Simulation summary

[SevenNet-0+D3(BJ) (machine-learned potential)] half-Heusler TiNiGe: softest optical mode frequency at q = 0 (negative if unstable) = 199.8 cm^-1
[DFT-PBE] tetragonal Tl-2201, +4.5% uniaxial deformation along [110], cell otherwise fixed: DOS near EF (about ±0.4 eV) = 0.109 states/eV per atom, uniaxial stress (tension positive) = 4.579 GPa
[DFT-PBE] RhCu (Pmma, No. 51), uniaxial [010] strain of +2.4%: DOS near EF (about ±0.2 eV) = 1.262 states/eV per atom, average electron speed at the Fermi level = 2.596 10⁵ m/s, spin polarisation of the electronic states near the Fermi level = -17.05 %, largest local spin magnetic moment μ_spin = 0.694 μ_B
[GFN1-xTB (tight binding)] Sn2Ge3Si3 (Cm, No. 8): elastic Debye temperature θD = 292.4 K
[DFT-PBE] S (sulfur) (P3_121, No. 152): elastic tensor component C33 = 90.71 GPa, elastic tensor component C44 = 0.69 GPa, isotropic Poisson ratio (VRH) = 0.254; vs expt.: S (amorphous, glassy): Poisson's ratio = 0.379 (273 K)
[DFT (LDA)] Mn6SiSnC2 (P4/mmm, No. 123): volume per atom = 10.6 A^3/atom
[PBE+D4] MgCuBi (P4/nmm, No. 129) (remark: doubtful: the cell isn't fully relaxed): volume per atom = 21.4 A^3/atom
[SevenNet-l3i5 (machine-learned potential)] MnFe3 (Cmmm): softest optical mode frequency at q = 0 (negative if unstable) = -130.4 cm^-1